With HSE06 on r2SCAN geometries, we obtain for an Ni atom dissolved interstitially in amorphous HfAl2O5 (charge state +2, averaged over cells) (remark: not checked against measurements; a learned potential made the glass; a lower path may be missing) a barrier to diffuse 10 Å from its lowest-energy site of 2.36 eV. With DD-PBE0, we obtain for diffusion of the O vacancy along the (210) twin boundary in monoclinic HfO2 (charge +2) (remark: the same calculation in r2SCAN missed its lab check; no finite-size charge correction; the two grains differ in potential) a barrier height for diffusive migration along [001] of 1.01 eV, an in-plane diffusion barrier normal to [001] of 1.82 eV and a minimum migration barrier over directions, relative to the bulk value of 0.18 eV. With DFT (LDA), we obtain for antipolar orthorhombic (Pbca) HfO2 with Y on 12.5% of the cation sites and compensating vacancies on 3.12% of the O sites (clamped to the polar phase's (111) plane at +2% biaxial strain, in its own lowest orientation, one quasi-random Hf28Y4O62 cell) (remark: not checked against measurements) an energy relative to the polar orthorhombic Pca2_1 film of -10.7 meV per formula unit. With rev-vdW-DF2, we obtain for loss of one Cl atom from adsorbed SiCl2I to the surface, forming SiClI* and Cl*, on Si-terminated Mo5Si3(110) (remark: further bonds break past the saddle) a Cl-Si bond length in the transition state (breaking bond) of 3.05 angstrom, a TS imaginary mode frequency with a frozen slab (absolute value) of 55 1/cm, a net Bader charge of the adsorbate at the transition state of -0.76 e and a zero-point energy correction to the forward activation energy of -0.01 eV. Calculations on an O atom (bonded to 3 Ga at 1.84 to 1.97 Å) in amorphous indium gallium oxide with an atomic In:Ga ratio of 1:5 (non-defective cell, melt-quench realization 3) with r2SCAN with semicore states (remark: such values missed their lab check; a learned potential made the glass) yield a ¹⁷O C_Q of 5.28 MHz. Calculations on a surface O atom (bonded to Ta, and to Al of the adsorbate; 1.2 Å below the adsorbate-free surface's top heavy atom) beside the adsorbed product of the step O-AlEt2* + H2O → O-AlEt(OH)* + C2H6 (earlier: AlEt3 monomer binds at O-H and loses Et as C2H6) on amorphous Ta2O5 with 4.7 OH per nm² (coverage 0.79 per nm²) with HSE06 ΔSCF on r2SCAN+rVV10 geometries (remark: its lab check passed, but had no case like this; one small patch, and a learned potential made the glass; the surface is metastable, as it has a lower form; the product may have lower forms) yield a BE(O 1s) relative to E_vac of the surface prior to adsorption (single-line experimental calibration) of 534.65 eV and an O 1s binding energy shift relative to the substrate peak of -0.66 eV. With ωB97X-D3(BJ), we obtain for the product complex of the gas-phase protolysis Rh(EtCp)(CO)2 + PH3 → Rh(PH2)(CO)2 + EtCpH (singlet; EtCpH: 1-ethylcyclopentadiene) a r(H–C) for the bond made in the reaction of 1.10 angstrom and a MBO(H–C) for the bond formed during the reaction of 0.95. Calculations on the reaction SiCl2CH3* → CH3* + SiCl2* on Si/Ti-terminated C54-TiSi2(131) (axes a < b < c) with RPBE//rev-vdW-DF2 (remark: not checked against measurements) yield a reaction energy with each species adsorbed separately of 0.05 eV. With PBEsol on rescaled r2SCAN geometries, we obtain for cleavage through a sheet of interstitial C in the (111) plane of Rh (space group Fm-3m) (4.0 C per nm² or 1 per 4 primitive cells of the plane, neutral cell, cut between atomic planes 2.19 Å apart) (remark: not checked against measurements; may be of another magnetic state) a change in relaxed cleavage energy per carbon atom (energy of segregation from the crystal to the cleaved surface, negative means embrittlement) of -0.63 eV, a relative change in relaxed work of separation with respect to the pure crystal of -8.4 % and an ideal work of separation to form two relaxed surfaces of 4.50 J m-2. With r2SCAN ΔSCF on r2SCAN+rVV10 geometries, we obtain for a C atom (in C5H7O2; bonded to 3 H and C; 2.8 Å above the adsorbate-free surface's top heavy atom) of reacted acetylacetone (enol) (split into C5H7O2 (on Ga) and H (on O)) on hydroxylated β-Ga2O3(010), with 5.8 terminal OH and 5.8 bridging OH per nm² (coverage 0.73 per nm²) (remark: not checked against measurements; other products may be lower) a ΔBE(C 1s) vs. C bonded to 3 H and C in Hacac(g) (heavy neighbor at 1.49 Å) of -0.57 eV, an initial-state part of the C 1s shift (relative to C bonded to 3 H and C in gaseous Hacac, 1.49 Å from its heavy neighbour) of 0.37 eV and a final-state (screening) part of the C 1s shift (relative to C bonded to 3 H and C in gaseous Hacac, 1.49 Å from its heavy neighbour) of -0.94 eV. With DD-PBE0 on HSE06 geometries, we obtain for an iron substitutional on silicon (Fe_Si) in 3C-SiC (space group F-43m, cubic) (3C polytype, charge +1, spin 1/2, about D2d symmetry, nucleus: Si with 4 C at 1.88 to 1.91 Å, 3.1 Å from the atom with the most spin, mean of 8 alike) (remark: the ground state is unsure; may be spin-contaminated; the isotropic part lacks core polarization) a Si-29 contact hyperfine constant of -7.39 MHz and a ²⁹Si anisotropic hyperfine parameter b (with A∥ = a + 2b) of -0.76 MHz. With ωB97M-V/SMD//B3LYP-D4, we obtain for the intermediate in the aqueous oxidation of the Si-Si bond of SiH2(OH)-SiH3 (a cluster model of silicon) by H2O2 with HF (3 further explicit waters, etchant at 1 mol/L, its parts already together, multistep oxidation; at this point: adduct) a Wiberg bond index (WBI) for the Si-Si bond to the departing group of 0.97, an IAO charge on the central Si atom of 0.81 e and an IAO charge q(Si) of the leaving atom of 0.34 e.